Formula	Case	Functional	Remark	Result
the reaction Rh(C2H4)2(Cp)* → Rh(C2H4)2* + (Cp)* on Rh(111) precovered with 7.6 CO per nm²	1.57 nm² cell	harmonic transition-state theory on optB88-vdW//rev-vdW-DF2	the same calculation in rev-vdW-DF2 missed its lab check on clean surfaces' barriers; DFT didn't follow the whole path; may be too fast, as any rise to the separated fragments isn't counted	log10 of the forward rate constant in s⁻¹ (200 °C) 6.3; log10 of the forward rate constant in s⁻¹ (300 °C) 7.3; log10 of the forward rate constant in s⁻¹ (400 °C) 8.1
4H-SiC	vanadium substitutional on Si adjacent to a P substitutional on Si, 4H polytype, charge 0, C1 symmetry, local vibrational mode: the only one, mostly of atoms other than the defect's P, in a phonon gap	r2SCAN	its lab check passed, but had no case like this	harmonic wavenumber 674 cm-1; harmonic wavenumber (¹³C in place of ¹²C at a C 1.76 Å from the defect's P) 656 cm-1
gallium zinc oxide (amorphous, 1 Ga per 1 Zn)	O atom (bonded to 2 Ga and 1 Zn; 2.93 Å from the defect) at an O vacancy (charge 0; the missing O was bonded to 2 Ga and 1 Zn; nearest metals Ga at 1.5 Å, Ga at 1.7 Å, Zn at 2.5 Å, Ga at 3.5 Å and Ga at 3.8 Å)	r2SCAN	not checked against measurements; a learned potential made the glass; with the core hole its sign may differ	initial-state O 1s binding-energy shift (relative to its element's mean in the defect-free film) 0.32 eV; initial-state O 1s binding-energy shift (relative to the same atom without the defect) 0.40 eV
surface reaction SiH2Cl2* → SiHCl2* + H* on silicon-terminated TaSi2(10-12) precovered with 7.9 CH3O/nm²	cell cross-section 1.53 nm^2	harmonic transition-state theory on r²SCAN+rVV10//rev-vdW-DF2	the same calculation in rev-vdW-DF2 missed its lab check on clean surfaces' barriers; the surface itself rearranges; the layer rearranges into a lower form than its reference; an adsorbed state may be short-lived; it may split as it lands; the layer has a lower arrangement that the search missed; counts from the reactant's rearranged layer; the top may be too high, as its layer is in a higher form than the reactant's; the search may have missed a lower arrangement of the layer; may include a further rebuilding of the surface; the barrier may be too low, as DFT didn't follow the whole path	log10 of the forward rate constant in s⁻¹ (200 °C) 4.6; log10 of the forward rate constant in s⁻¹ (300 °C) 5.7; log10 of the forward rate constant in s⁻¹ (400 °C) 6.6
clean GaAs(110) surface	reaction Ga(C2H5)3(g) → Ga(C2H5)2* + C2H5* (dissociative adsorption; Ga(C2H5)2 goes to the As atom and C2H5 to the Ga atom) at two top atoms that face each other across a trough (bare Ga and bare As), periodic surface cell, 1.35 nm²	r²SCAN+rVV10	this method missed its lab check on barriers	activation barrier (from the adsorbed state) 0.02 eV; transition-state energy (relative to the separated reactants) -1.32 eV; reverse barrier 0.20 eV; overall barrier (largest rise from any state to a later one) 0.02 eV
adsorbed Ir(acac)(CO)2 → adsorbed Ir(CO)2 + adsorbed acac on Ir(211) pre-covered by CO at 7.7 nm⁻²	1.82 nm² cell, acac: acetylacetonate	harmonic transition-state theory on r²SCAN+rVV10//rev-vdW-DF2	the same calculation in rev-vdW-DF2 missed its lab check on clean surfaces' barriers; an adsorbed state may be short-lived; it may split as it lands; may be too fast, as any rise to the separated fragments isn't counted	log10 of the forward rate constant in s⁻¹ (200 °C) 11.0; log10 of the forward rate constant in s⁻¹ (300 °C) 11.5; log10 of the forward rate constant in s⁻¹ (400 °C) 11.8
hydroxylated rutile SnO2(110), with 4.7 terminal OH and 4.7 bridging OH per nm²	C atom (in C2H5Ga; bonded to 3 H and C) of the adsorbed product of the step O-H* + O-GaEt2* → (O)2GaEt* + C2H6 (earlier: GaEt3 binds at O-H and loses Et as C2H6), coverage 0.78 per nm²	r²SCAN ΔSCF on r²SCAN+rVV10 geometries	not checked against measurements; the product may have lower forms	core-level C 1s binding-energy shift (relative to C bonded to 3 H and C in gaseous GaEt3) -0.74 eV; initial-state part of the C 1s shift (relative to C bonded to 3 H and C in gaseous GaEt3) 0.22 eV; final-state (screening) part of the C 1s shift (relative to C bonded to 3 H and C in gaseous GaEt3) -0.96 eV
Sc/V co-substituted Pca2₁ Hf0.5Zr0.5O2 (Sc on 9.38% of cation sites, V on 9.38% of cation sites)	σ = 0, Hf13Zr13Sc3V3O64 SQS (one configuration), monodomain, direction 1 = longest axis, direction 3 = +P defined from the fluorite structure	r²SCAN+rVV10	not checked against measurements; functionals disagree widely	piezoelectric constant e33 -1.38 C/m²